When the reaction O-[C3H9Si]* + HfCp(OMe)3 → O-Hf(C5H5)(OMe)2* + [C3H9Si]OMe (HfCp(OMe)3 = (cyclopentadienyl)trimethoxohafnium) at a full inhibitor layer of (dimethylamino)trimethylsilane (bound by SiMe3(NMe2) + H* → SiC3H9* + C2H7N; 2.8 per nm²) on a-SiO$_2$ with a surface OH coverage of 4.1 per nm² (surface cell area 1.45 nm², p = 10 Pa) is calculated with transition-state theory on optB88-vdW//r2SCAN+rVV10 (remark: not checked against measurements; one patch of a glass that a learned potential made; the slab has a lower form; with estimated vibrations), the lg(r$_{net}$ / s⁻¹) per site, competing pathways excluded, T = 150 °C is -16.2, the lg(r$_{net}$ / s⁻¹) per site, competing pathways excluded, T = 250 °C is -14.5 and the lg(r$_{net}$ / s⁻¹) per site, competing pathways excluded, T = 350 °C is -13.3.